Calculated properties

We ran TM on Zr3S2Se2Te2 [P3m1] (P3m1 order with 17% unlike pairs) (remark: doubtful: it includes the strain energy of another functional's geometry) and found that its energy relative to the P3m1 order with 33% unlike pairs is 3.294 meV/atom.